When Chevrel-phase NpMo6Se8 in R-3 (+1.5% biaxial strain in the (0001) plane) is calculated with PBEsol, the relative change in the (0001) interplanar spacing is -0.786 %.
When rhombohedral carbonyl sulphide in R3m (at 1 GPa) is calculated with GW (G0W0 from r2SCAN), the theoretical lowest direct band-gap energy E_dir is 8.640 eV.
When triclinic Au3Cu3P2S8 in P1 is calculated with B1WC, the theoretical VBM–CBM gap is 2.52 eV.
We ran PBEsol on monoclinic SnBiTe3 in P21/m and found that its reflectance (589 nm) is 59.33 %, its index of refraction n for 589 nm light is 5.230, its 589 nm extinction coefficient is 3.553, its index of refraction n for 193 nm light is 0.793 and its 193 nm extinction coefficient is 1.895.